Simulation summary

With r²SCAN, we obtain for In3Al5N7P (P3m1) a lattice parameter a of 3.286 Å and a c of 22.46 Å.